| Formula | Symmetry | System | Functional | Remark | Result |
|---|---|---|---|---|---|
| interstitial H near the Si3N4/GaN interfaces on both polar faces | - | 4.7 Å into the amorphous Si3N4 from interface 2, the N face, (000-1), of GaN against Si3N4, bonded to 1 N at charge +1, bonded to 1 Si at charge -1 | HSE06 hybrid DFT | one site in one model | net magnetic moment (spin only) in charge state +1 0.00 μB; closest-neighbor bond length of the H atom, to N, charge state +1 0.999 angstrom; IAO atomic charge of H for the defect in charge state +1 0.29 e |
| gaseous ZnMe(CH2tBu) | - | name: methyl(neopentyl)zinc | binary-encounter-Bethe (BEB) theory on G0W0 levels//ωB97X-D3(BJ) | not checked against measurements | electron-impact total ionization cross section (TICS) at 70 eV 21.0 Å²; electron-impact total ionization cross section (TICS) at 100 eV 20.6 Å²; electron-impact total ionization cross section (TICS) at 200 eV 16.7 Å²; electron-impact total ionization cross section (TICS) at 500 eV 10.1 Å²; electron-impact total ionization cross section (TICS) at 1000 eV 6.28 Å² |
| CH3CCH* → CH3CC* + H* on Co/Si-terminated CoSi2(110) | - | - | harmonic transition-state theory on rev-vdW-DF2 | this method missed its lab check on barriers | log₁₀ of the forward rate constant kf (s⁻¹) at 200 °C -3.1; log₁₀ of the forward rate constant kf (s⁻¹) at 300 °C -0.2; log₁₀ of the forward rate constant kf (s⁻¹) at 400 °C 1.9; base-10 logarithm of the per-site reverse rate constant in s⁻¹ at 300 °C and unit coverages 6.3; reactive sticking coefficient at 300 °C (log10) 0.0 |
| a-GeSe2 | - | one H2O molecule | transition-state theory on r²SCAN on r²SCAN+rVV10 geometries | not checked against measurements; a learned potential made the glass; uncertain by an order of magnitude or more; a real film may be far more permeable; in some cells a lower path may be missing, or the top is approximate, as no saddle converged, or one of the path's saddles is unconfirmed, so the barrier may be too low | decadic logarithm of the gas permeability coefficient in mol/(m s Pa), low-concentration limit, 200 °C, median of 5 model cells -17.7; decadic logarithm of the gas permeability coefficient in mol/(m s Pa), low-concentration limit, 400 °C, median of 5 model cells -16.8 |
| ordered Mg0.5Zn0.5O | Pmc21 | La replacing Zn, an ordered alloy | HSE06 + a hydrogenic model with r²SCAN's band mass | less sure for a partly filled d or f shell; the host's gap may be too narrow; this method missed its lab check | (+1/0) defect level above the top of the valence band 3.78 eV; (+1/0) defect level below the bottom of the conduction band 0.08 eV |
| a-LaAlO3 | - | reaction Al-O + H2O → Al-OH + H-O of one molecule with one Al-O bond, mean over 3 typical bonds | PBE0-D3(BJ) on r²SCAN+rVV10 geometries | the same calculation in r2SCAN+rVV10 missed its lab check on reaction energies; a learned potential made the glass; the search is unsure in glasses with a metal; many such bonds gave no path; at some sites the attacked bond doesn't fully break | ΔEr with respect to the isolated gas molecule and the empty glass host (exothermic if < 0) 0.42 eV |
| reaction Ru(dmbd)(CO)3* → Ru(dmbd)(CO)2* + CO* on Ru(10-15) precovered with 11.8 H per nm² | - | 1.69 nm² cell, dmbd: 2,3-dimethylbutadiene | RPBE//rev-vdW-DF2 | - | transition-state energy relative to the gas-phase reactant 0.59 eV |
| amorphous mixed oxide of indium, gallium and zinc in the atomic proportions 4:2:3 | - | O atom (of a hydroxyl; neighbours In at 2.15 Å (which has 5 O), In at 2.34 Å (6 O), In at 2.52 Å (5 O); H at 0.978 Å; 0.98 Å from the defect) at interstitial H (charge +1; as a hydroxyl; nearest metals In at 2.6 Å, In at 2.7 Å, In at 2.8 Å, In at 2.9 Å and Ga at 3.1 Å) | HSE06 on r²SCAN geometries | such values missed their lab check; a learned potential made the glass; the sign means little, as η is near 1 | NQCC C_Q for ¹⁷O -5.85 MHz; electric field gradient asymmetry parameter 0.93 |
| SiI(ads) on TaSi2(10-12) with Si termination and a precoverage of 7.9 Si/nm² | - | 1.53 nm² cell | r²SCAN+rVV10//rev-vdW-DF2 | the same calculation in rev-vdW-DF2 missed its lab check on clean surfaces; the surface itself rearranges | E_f [SiH4(g)/HI(g)/H2(g) reference] -1.40 eV; adsorption energy relative to that on the clean surface (positive = destabilized) 0.30 eV |
| ZrSi2 | Cmcm | free-standing 0.84 nm diameter [001] nanowire, 12 atoms per repeat, as Zr4Si8 | r2SCAN meta-GGA | - | N_broken/N_bulk for bonds no longer than 3.27 Å in the ideal cut 31 %; proportion of under-coordinated atoms in the unrelaxed, as-cut geometry 92 % |
| amorphous mixed oxide of indium, gallium and zinc in the atomic proportions 1:1:2 | - | In atom (bonded to 6 O; 3.74 Å from the defect) at interstitial H (charge -1; as H on metal; nearest metals Zn at 1.6 Å, In at 1.9 Å, Ga at 2.5 Å, Ga at 3.0 Å and Ga at 3.4 Å) | HSE06 on r²SCAN geometries | such values missed their lab check, which had only other elements; a learned potential made the glass; usually not the lowest form at this charge; includes a lasting rearrangement of the glass | ¹¹⁵In NQCC (C_Q) 141 MHz |
| hydroxylated (-111)-oriented monoclinic HfO2 surface with 2.3 × 10¹⁴ terminal and 2.3 × 10¹⁴ bridging OH per cm² | - | band of the bend of OH bonded to two Hf (the 5th highest in wavenumber of 5 such; one mode per cell) at the reacting site after the step O-H* + TiCl4 → O-TiCl3* + HCl, 1.3 nm² cell | rev-vdW-DF2 | not checked against measurements; the product may have lower forms | surface-normal component of the infrared intensity per cell 1.3 km/mol |
| fragmentation SiFCH3(a) → CH3(a) + SiF(a) on (210)-oriented HfSi with silicon termination (axis convention b < c < a) | - | - | rev-vdW-DF2 | this method missed its lab check | activation barrier relative to the adsorbed reactant 1.35 eV |
| vapor-phase conversion of ReF6 and SiH(CH3)3 into ReHF5 and SiF(CH3)3 by exchange of ligands | - | - | transition-state theory with Eckart tunneling on r²SCAN-D4//ωB97X-D3(BJ) | not checked against measurements; part of the path wasn't followed, so the barrier may be higher; strong spin-orbit coupling is left out | log₁₀ of the second-order rate constant (cm³ molecule⁻¹ s⁻¹) in the infinite-pressure limit at 100 °C -19.8; log₁₀ of the second-order rate constant (cm³ molecule⁻¹ s⁻¹) in the infinite-pressure limit at 200 °C -18.7; log₁₀ of the second-order rate constant (cm³ molecule⁻¹ s⁻¹) in the infinite-pressure limit at 300 °C -18.0; log₁₀ of the second-order rate constant (cm³ molecule⁻¹ s⁻¹) in the infinite-pressure limit at 400 °C -17.5 |
| the reaction TiCpCl3(g) + 3 Al(C2H5)3(g) → TiAl(s) + AlCp(g) + AlCl3(g) + 9 C2H4(g) + 9/2 H2(g) | - | - | ωB97M(2) with measured sublimation enthalpies and rev-vdW-DF2's formation energy of the solid | the same calculation in ωB97M-V missed its lab check | reaction enthalpy ΔH at T = 298 K 8.66 eV |
| amorphous mixed oxide of indium, gallium and zinc in the atomic proportions 3:2:1 | - | In atom (bonded to 5 O; 3.79 Å from the defect) at an O vacancy (charge +2; the missing O was bonded to 2 In and 1 Ga; nearest metals Ga at 2.1 Å, In at 2.4 Å, In at 2.4 Å, In at 3.5 Å and Ga at 3.7 Å) | r2SCAN meta-GGA | such values missed their lab check, which had only other elements; a learned potential made the glass | ¹¹⁵In NQCC (C_Q) 263 MHz; electric field gradient asymmetry parameter 0.48 |
| the reaction Si3H8* → SiH3SiHSiH3* + H* on Si-terminated tetragonal MoSi2(112) precovered with 14.5 F per nm² | - | 1.24 nm² cell | harmonic transition-state theory on rev-vdW-DF2 | this method missed its lab check on clean surfaces' barriers; the surface itself rearranges; the layer rearranges into a lower form than its reference; the layer has a lower arrangement that the search missed; counts from the reactant's rearranged layer; may include a further rebuilding of the surface | log₁₀ of the forward rate constant kf (s⁻¹) at 200 °C -1.1; log₁₀ of the forward rate constant kf (s⁻¹) at 300 °C 1.2; log₁₀ of the forward rate constant kf (s⁻¹) at 400 °C 2.8 |
| short-circuited Au/KNbO3/Au heterostructure (tetragonal P4mm film, all layers (001)-oriented) | - | 16 cation planes thick, ending in NbO2 below and KO above, fcc Au strained to fit the film, abrupt single-domain model, polarized toward the top interface | r²SCAN+rVV10 | not checked against measurements | out-of-plane strain ε33 at the film's midplane (reference: bulk at the same in-plane lattice) 0.8 %; mean out-of-plane polar cation–anion off-centring in the bulk material 0.14 angstrom |
| gas-phase reaction MoCp2 + SiH(OSiH3)3 → MoH(Si(OSiH3)3)Cp2 | - | second reactant: a molecular model of a hydride; surface modeled: silica | r²SCAN-D4//ωB97X-D3(BJ) | not checked against measurements; spin-contaminated | enthalpic barrier at 298 K from infinitely separated reactants along the singlet reaction path 11.9 kJ mol⁻¹ |
| amorphous In-Zn mixed oxide with a molar In-to-Zn ratio of 1:3 | - | 15 O atoms (those within 4 Å of the defect) at an O vacancy holding one H (charge -1; as H on metal; the missing O was bonded to 1 In and 3 Zn; nearest metals Zn at 1.9 Å, Zn at 2.0 Å, Zn at 2.1 Å, In at 2.2 Å and Zn at 3.1 Å) | r2SCAN meta-GGA | not checked against measurements; a learned potential made the glass; it may ionize in a larger cell; metals trap two of the electrons, and in HSE06 such forms are almost never as stable as charge +1; without the cell's charged background, about 0.2 eV higher per unit of positive charge | average defect-induced change in the initial-state O 1s binding energy of the same atoms -0.07 eV |
| reaction SiH3Cl* → SiH2Cl* + H* on Si-terminated IrSi(011) (axes b < a < c) precovered with 4.4 PF3 per nm² | - | 1.57 nm² cell | harmonic transition-state theory on rev-vdW-DF2 | this method missed its lab check on clean surfaces' barriers; any barrier to entering the layer is left out | log10(reaction probability per collision from the gas) at 300 °C, site blocking by the layer ignored -3.7 |
| zircon-type HfSiO4 | - | F replacing O neighboring an interstitial H atom, charge -1, spin 1/2, about C1 symmetry, nucleus: F with 1 Si at 1.98 Å, 1 H at 2.03 Å and 2 Hf at 2.25 to 2.26 Å, part of the defect, 2.26 Å from the atom with the most spin | HSE06 hybrid DFT | this charge is never the stable one | integrated spin magnetization in the atom's Voronoi volume 0.028 electrons; integrated p spin density inside the atomic PAW sphere 0.002 electrons |
| beta-Ga2O3 | C2/m | C on O's site, threefold (two tetrahedral Ga neighbors) O site, neutral, C relaxed off the site | HSE06 (partly with r²SCAN force constants) + T-matrix | not checked against measurements | minimum resonant phonon-scattering frequency, sharp or broad, from the phase shifts δ(ω) 5.8 THz |
| hydroxylated α-Al2O3(0001) slab carrying 15.3 bridging OH groups per square nanometer of surface | - | Al atom (bonded to 4 Cl) of intact adsorbed Al2Cl6, coverage 0.73 per nm² | PBEsol ΔSCF on r²SCAN+rVV10 geometries | its lab check passed, but had no case like this; partly dissociated, with a bond stretched by over 18%; its calibration, in a metal, may not carry over | binding energy Eb of the aluminum 2p3/2 level with respect to the vacuum level of the surface without adsorbates (calibrated to one measured line) 78.53 eV |
| clean Mo(110) | - | band of the symmetric Mo-N stretch of N bonded to two C and two Mo (mixed with the motion of the slab's own bonds; one mode per cell) at the reacting site before the step NMe2* + H* → HNMe2 (earlier: HNMe2 dissociates at a bond to H), 1.1 nm² cell | DFT (PBEsol) | - | average length of the stretching bonds 2.181 angstrom |
| gaseous TaCl4(hfac)⁻ | - | doublet, anion of: tetrachloro(hexafluoroacetylacetonato)tantalum | ωB97X-D3(BJ) | - | maximum Hirshfeld spin population ρs(Cl) 0.02; summed Hirshfeld spin population over the hfac ligand atoms 0.84 |
| a 3-atom Sn cluster on W(110), with half a layer of O in threefold hollows (2×1) | - | lowest form found, unreacted with the surface | r²SCAN+rVV10 | this method missed its lab check | energy released per atom when isolated adatoms aggregate into the cluster (positive if exothermic) 0.00 eV; single-atom removal energy, referenced to an isolated adatom on the surface -0.02 eV; average binding energy per atom of the supported cluster, free-atom reference (positive = bound) 3.59 eV |
| surface reaction RuF2(ads) + H(ads) → RuF(ads) + HF(ads) on Al/Ru-terminated RuAl(110) | - | - | optB88-vdW//rev-vdW-DF2 | this method puts whole depositions too far uphill | ΔE_rxn (species adsorbed separately) 1.21 eV |
| splitting of surface-bound HCOOH into surface-bound COOH and H on the iridium (111) surface already carrying 1.9 cyclopentadienyl ligands per square nanometer | - | 1.61 nm² cell | optB88-vdW//rev-vdW-DF2 | the same calculation in rev-vdW-DF2 missed its lab check on clean surfaces' barriers; the layer has a lower arrangement that the search missed; any barrier to entering the layer is left out | transition-state energy relative to the gas-phase reactant -0.12 eV |
| rock salt-type Al0.67Sc0.33N:Mg,Si (4.17% Mg, 4.17% Si, relative to all cations) | - | stress-free, one quasi-random Al28Sc16Si2Mg2N48 cell | r2SCAN meta-GGA | not checked against measurements | unit-cell dimension a 4.224 angstrom |
| A-type La2O3 | - | Y replacing La neighboring an O interstitial, in its lowest form at each charge | HSE06 hybrid DFT | not checked against measurements | defect relaxation volume for q = 0 7.3 Å^3; slope of the defect formation energy versus biaxial strain in the (001) plane (tensile positive) for charge state 0 -14 meV/%; minimum ∂E_form/∂ε over orientations, uniaxial tension along [100] with lateral relaxation, charge state 0 -37 meV/%; strain sensitivity of the defect formation energy under [100] uniaxial tensile stress, signed maximum over orientations (q = 0) 23 meV/% |
| C54 TiSi2(001)/TaN(0001) (WC type, Ta-terminated) coincidence interface with Mn at a substitutional Ti site | - | substituting on the most compressed Ti site, one solute atom per 1.38 nm², matched at 7:19 surface cells, rotated by 4.2°, TaN strained by -1.2% and -1.8%, with a the shortest axis and c the longest | r2SCAN meta-GGA | not checked against measurements; an idealized interface, with no sites tried inside the TaN; the host has moments that may be an artifact | solute segregation energy, referenced to a substitutional site in bulk TiSi2 (negative values favour segregation) -0.20 eV |